Simulation summary

Task: estimate the r2SCAN meta-GGA result for SrMoF6 (I4/m) (-1% uniaxial strain along [110]).
Answer: largest spin moment on one atom 1.262 μB

Q: What does PBEsol+U give for Cs3CuF6 (#2)?
A: The largest spin moment on one atom is 1.164 μB.